At the optB86b-vdW level, zirconium(II) chloride (ZrCl2) [P63/mmc, #194] shows a mass density of 4.21 g/cc and a ΔE vs. competing phases of -115 meV atom⁻¹.
According to DFT-HSE06, Ba2Ca2Zn3As3F5 [R-3m, #166] has a calculated Eg (direct) of 1.23 eV.
According to DFT-r2SCAN, Sr3Ti2Ge(BO3)6 [P-1, #2] has a ΔHf of -2.9 eV atom⁻¹.
At the DFT-HSE06 level, Si2O(BO3)2 [Cm] shows a net magnetization of 0.0 Bohr magnetons per atom.
At the a fit to the RPA's screening (on r²SCAN's bands) level, Ba2Sc2O5 [P4/mmm, #123] shows an inverse screening length of 1.39 Å⁻¹.
At the r²SCAN, from the optical spectrum level, Li3SnGe2 [Cmcm, #63] shows a conduction-electron plasma energy of 5.94 eV.
According to r²SCAN+rVV10, MnZnAl3Sb3Te2 [R3m, #160] has a ΔHf of -0.3 eV atom⁻¹.
At the r²SCAN+rVV10 level, a (021) slab of Cs2TlAs3P4 [Cc, #9] (remark: perhaps lowered by a distortion) shows a specific surface energy of 0.2 J/m2.
At the DFT-r2SCAN level, a (310) slab of La2RhIrO6 [C2/m, #12] shows a specific surface energy of 1.2 J/m2.
According to phonons alone in PBEsol, with the spins held in order, at 300 K, MnCo2 [P-3m1, #164] (remark: relaxed again to a volume 9% smaller than its try's) has a phonon-limited electron MFP at 300 K of 3.7 nm and a phonon-limited electrical resistivity at 300 K of 18.03 micro-ohm cm.
At the DFT-HSE06 level, Rb3ScTe3 [C2/m, #12] shows a calculated Eg (direct) of 2.72 eV.
At the r²SCAN with the coupling to phonons level, TiNb2B [Pmmn, #59] (spin-orbit: if heavy) shows a r2SCAN electronic specific heat coefficient γ, including any spin-orbit correction of 17.49 mJ/(mol K²).
At the r²SCAN+rVV10 level, Ti2W [P-3m1] shows a bulk modulus B of 169 GPa.
At the DFT-r2SCAN level, the (10-10) surface of VPd3 [P63/mmc] shows a work function Φ of 4.7 eV.
According to DFT-r2SCAN, a (10-14) slab of molybdenum dioxydifluoride (MoO2F2) [R32, #155] has a specific surface energy of 0.1 J/m2.
According to a learned potential, on a structure that the potential relaxed and DFT didn't, Sc3S3Cl [I4132] has a V_MLIP (MLIP-relaxed geometry, not DFT-relaxed) of 20.54 Å³/atom, a MLIP formation energy (MLIP-relaxed structure, no DFT relaxation) of -1.925 eV atom⁻¹ and a ML-potential decomposition energy (negative if stable, structure relaxed by the potential and not by DFT) of 284 meV atom⁻¹.
According to DFT-r2SCAN, a (01-15) slab of Na4Cl [R-3m, #166] has a specific surface energy of 0.2 J/m2.
According to DFT-r2SCAN, the (0001) surface of SrSn2P2 [R-3m] has a specific surface energy of 0.2 J/m2.
According to r²SCAN+U, Cd3Ge3Mo2O12 [Ia-3d] has a bulk modulus B of 141 GPa.
According to DFT-r2SCAN, La3BeTiTe3S4 [P63, #173] has a bulk modulus B of 57 GPa.
At the vdW-DF-cx level, 1T-tantalum(IV) selenide shows a mass density of 8.83 g/cc, a ΔE vs. competing phases of 21 meV atom⁻¹ and an electronic density of states at the Fermi level N(EF) of 0.49 per eV per atom. Experimentally, it has a density of 8.569 g/cm³ (1T).
According to DFT-r2SCAN, Zr6TiN6H2 [R3m] has a ΔHf of -1.7 eV atom⁻¹.
According to DFT-HSE06, Mg2HgTe3 [P3m1] (carriers: both) has a minimum eigenvalue of the electron effective mass tensor at the HSE06 level of 0.10 m_0, a HSE06 conduction-band effective mass in the heavy-mass direction of 0.20 m_0, a conduction-band DOS effective mass from HSE06 of 0.12 m_0, an assured electron density-of-states effective mass (HSE06) of 0.12 m_0, an electron complexity factor (HSE06) of 1 and an assured Fermi surface complexity factor for electrons from HSE06 of 1.
At the r²SCAN+rVV10 level, K2MgH4 [I4/mmm] shows a shear modulus of elasticity of 19 GPa and a Young's modulus of 46 GPa.
At the Boltzmann equation in r²SCAN+U, with Si's mass set to 72.6 level, V2SiO4 [Fd-3m, #227] (temperature: 300, mass of: Si, mass: 72.6) (remark: without scattering by spins) shows a r2SCAN+U phonon thermal conductivity in the b direction at 300 K from the Boltzmann transport equation with one element's atomic mass changed of 35.58 W/(m K) and a κL along c at 300 K (r2SCAN+U BTE, modified mass for one element) of 35.58 W/(m K).
At the r²SCAN+rVV10 level, a (101) slab of CsDySb2Te5 [Pnma, #62] shows a specific surface energy of 0.3 J/m2.
According to DFT-HSE06, MgSb2Se2S2 [Pnma, #62] has a calculated band gap of 1.7 eV.
According to DFT-r2SCAN, Cu3AlGeS5 [P1, #1] has a mass density of 4.08 g/cc and an atomisation energy per atom of 3.98 eV atom⁻¹.
At the G0W0 with the Bethe-Salpeter equation (from r²SCAN) level, lutetium sesquioxide (Lu2O3) [R-3c, #167] shows a calculated optical gap E_opt from G_0W_0 plus the Bethe-Salpeter equation of 6.02 eV, a lowest direct exciton energy (G0W0+BSE) of 6.02 eV and a calculated excitonic binding energy entering the optical bandgap of 0.38 eV. Measurements on Lu2O3 (cubic, Ia-3) find a band gap of 5.8 eV.
According to DFT-r2SCAN, FeAlN2 [P-4m2, #115] has a phonon mean free path at 50% cumulative lattice thermal conductivity at 300 K (BTE, r2SCAN) of 195.4 nm and a four-phonon (4ph) share of scattering among the phonons responsible for heat transport at 300 K from the Peierls–Boltzmann equation in r2SCAN of 7.8 %.
At the DFT-r2SCAN level, Sr2CaAlO4F [Fmmm, #69] shows a ΔHf of -3.4 eV atom⁻¹.
At the ensemble Monte Carlo (on r²SCAN's valleys corrected by HSE06) level, Li2Zn3SnN4 [I-42m, #121] shows an electron peak velocity v_peak of 3.22 10⁷ cm/s, a field strength at which the electron drift velocity rises to 90% of its maximum of 70 kV/cm, an electron mobility parallel to the electric field (Monte Carlo) of 1800 cm² V⁻¹ s⁻¹ and a mean electron velocity over the first 50 nm of travel (E = 300 kV/cm) of 4.48 10⁷ cm/s.